Within DFT (r2SCAN), Ge5Pb3 (Pmm2) (with the lattice vectors of Sn3Ge5) is found to have a nearest-neighbor distance averaged over all atoms of 2.528 Å and an average distance from the Pb site to its 4 nearest neighbors of 2.733 Å.
Ti3PtB4 (Pmmm) (on the lattice of V3PtB4) was studied in DFT (r2SCAN), where its nearest-neighbor distance averaged over all atoms equals 2.002 Å and its average Ti-site bond length (first coordination sphere) equals 2.290 Å.